{"formula": "Tm2PdPtSb2", "sg": "P-4m2", "case": "1 + 1 superlattice", "xc": "DFT (LDA)", "density of states within about 0.4 eV of the Fermi energy [states/eV per atom]": 3.308, "near-EF spin polarization [%]": -85.18, "highest spin moment of any atom [μ_B]": 1.460}
{"formula": "Ca3MgC (calcium magnesium carbide)", "sg": "Pm-3m, cubic", "xc": "TASK", "density of states within about 0.4 eV of the Fermi energy [states/eV per atom]": 0.850}